First-principles data

InZrSeS (R3m); r2SCAN; calculated bandgap energy 0.00 eV
FrYSe2 (R-3m); HSE06; calculated bandgap energy 2.61 eV
K2IF7 (C2/c); r2SCAN; calculated bandgap energy 4.05 eV
VWN (P4/nmm); HSE06; calculated bandgap energy 0.00 eV